According to our DFT code (r²SCAN), beryllium-doped c-BN grown at 900 °C (anion share 1) with a doping level of 10^18 cm⁻³ has a log₁₀(p/cm⁻³) of 17.38, an acceptor transition level relative to the VBM of 0.174 eV and a thermodynamic supersaturation of 0.119 eV.
According to r2SCAN meta-GGA, Ba$_3$PbAlF$_5$ (space group No. 166) has a density of 5.47 g/cm³, a decomposition energy ΔE$_d$ (compound minus competing phases) of 63 meV/atom and a cohesive energy (E$_{coh}$) of 4.86 eV atom⁻¹.
At the optB86b-vdW level, TiTeSe$_4$ (space group No. 63) shows a volume per atom of 26 Å3/atom.
At the DFT (PBE) level, CsCu$_4$S$_3$ (space group No. 123) shows a density of 5.18 g/cm³, a decomposition energy ΔE$_d$ (compound minus competing phases) of 54 meV/atom, a cohesive energy (E$_{coh}$) of 3.41 eV atom⁻¹ and a total density of states (TDOS) at E$_F$ of 0.53 per eV per atom.
At the r2SCAN meta-GGA level, W$_7$Mo$_2$Ge (space group No. 115) shows a density of 16.33 g/cm³, a decomposition energy ΔE$_d$ (compound minus competing phases) of 121 meV/atom, a cohesive energy (E$_{coh}$) of 7.02 eV atom⁻¹ and a total density of states (TDOS) at E$_F$ of 0.44 per eV per atom.
At the PBE-D3(BJ) level, AlPO$_4$ of zeolite framework type ATO at a temperature of 315 K and a pressure of 4 bar shows an E − E$_{quartz}$ of 8.06 kJ/mol per T.
At the r²SCAN+rVV10 level, the barium uranate(01$\bar{1}$2) surface (space group No. 166) shows a valence band maximum below the vacuum level of 5.8 eV.
According to DFT (PBE), the PdPtBe$_2$(110) surface (space group No. 225) has a workfunction of 5.2 eV.
According to r²SCAN (on a learned potential's structures, which DFT didn't relax again where its forces were small, with any size correction from that potential's own relaxations), barium zincate (space group No. 63) (ion: Zn, by: vacancy, directions: 1) has an E$_m$(V_Zn) of 1.45 eV.
At the DFT code (r²SCAN) level, sodium-doped SnSe with a dopant concentration of 10^19.6 cm⁻³, grown at 300 °C and anion share 1 shows a log₁₀(p/cm⁻³) of 19.64, a log₁₀ of the charge carried by compensating defects in e per cm³ of 12.16 and a thermodynamic supersaturation of -0.0872 eV.
According to r2SCAN meta-GGA, Li$_3$SbO$_3$ (space group No. 148) has a formation energy from the elements of -1.8 eV atom⁻¹.
According to r²SCAN+rVV10, Li$_4$TeI$_2$ (space group No. 164) has a magnetic moment per atom of 0.0 μ_B/atom.
At the DFT code (r²SCAN) level, niobium-doped WS$_2$ with a dopant concentration of 10^19.6 cm⁻³, grown at 1050 °C and anion share 0.6 shows a log₁₀(p/cm⁻³) of 19.17, an acceptor transition level relative to the VBM of 0.110 eV and a thermodynamic supersaturation of -0.722 eV.
At the DFT (PBE) level, LaIr3 (space group Pm-3m) shows a computed bandgap energy of 0.0 eV. When LaIr3 (R-3m) is measured, the band gap is 0 eV (a metal, no gap).
At the HSE (33% exact exchange) with PBEsol spin-orbit shift level, 10% CuBr-alloyed CuI:S (N_S = 10^15 cm⁻³, T$_{growth}$ = 180 °C, anion share = 0.72) shows an acceptor transition level relative to the VBM of 0.347 eV.
At the r2SCAN meta-GGA level, Li3Sc(BO3)2 (space group P21/c) shows a density of 2.65 g/cm³, a decomposition energy ΔE$_d$ (compound minus competing phases) of -5 meV/atom and a cohesive energy (E$_{coh}$) of 5.98 eV atom⁻¹.
At the r²SCAN+rVV10 level, Li$_3$LaI$_6$ (space group No. 12) shows a volume per atom of 35 Å3/atom.
According to r2SCAN meta-GGA, K$_2$NiP (space group No. 63) has a volume per atom of 28 Å3/atom.
According to r²SCAN+rVV10, Na$_2$CoIrS$_4$ (space group No. 166) has a formation energy from the elements of -0.8 eV atom⁻¹.
According to r2SCAN meta-GGA, BiCd2GaO6 (space group R3) has a magnetic moment per atom of 0.0 μ_B/atom.
According to r²SCAN+U, Sr$_2$MnFeO$_6$ (space group No. 160) has a volume per atom of 12 Å3/atom.
According to r²SCAN+rVV10, AcPaO4 (space group R-3m) has a volume per atom of 15 Å3/atom.
At the HSE (25% exact exchange in Si, 33% in Ge) defect energies in mass action level, silicon grown at 400 °C under a hydrogen partial pressure of 10^−3.5 bar with aluminum and antimony concentrations of 10^18.61 and 10^18.6 cm⁻³ respectively shows a log₁₀(p/cm⁻³) of 16.83, a log10 dopant solubility [cm^-3] of 12.71 and a thermodynamic supersaturation of 0.387 eV.
According to DFT (PBE), YPb$_2$ (space group No. 63) has a formation energy from the elements of -0.4 eV atom⁻¹. Experiment gives YPb2 (phase not stated) a formation enthalpy of -111.7 kJ/mol (direct isoperibol calorimetry).
At the DFT (PBE) level, Ca3Al2Ge2 (space group Immm) shows a magnetic moment per atom of 0.0 μ_B/atom.
At the HSE06 hybrid DFT level, Na$_3$YO$_2$(OH)$_2$ (space group No. 166) shows a computed direct band gap of 5.50 eV.
At the VASP (RPBE) level, Pt-covered Ir(111) held at 150 °C shows a minimum exchange energy with the second layer of 0.46 eV, a desorption temperature of 310 K and an adsorbed CO coverage of 0.23 ML.
According to counterpoise-corrected MP2/CBS with CCSD(T) correction for pairs, (HF)$_2$(HCl)$_3$ has a three-body and higher-order share of the interaction energy of 37.9 % and a binding energy of the most weakly bound molecule of 30.9 kJ mol⁻¹.
At the r²SCAN+rVV10 level, lithium metaphosphate (space group No. 9) shows a magnetic moment per atom of 0.0 μ_B/atom.
According to RPBE, the Y$_2$Ru$_2$Al(11$\bar{1}$) surface (space group No. 15) has a RPBE E$_{ads}$(N$_2$, molecular) of -1.17 eV.
At the RPBE level, the (121) surface of Tm3Cu4Ge4 (space group Immm) shows a RPBE ΔE$_{ads}$(*H) of -0.30 eV.
At the VASP (PBEsol) level, Cu$_2$O co-doped with 10^18 cm⁻³ Na and 10^18.5 cm⁻³ S and grown at 1100 °C with an anion share of 0.4 shows a thermodynamic supersaturation of 1.39 eV.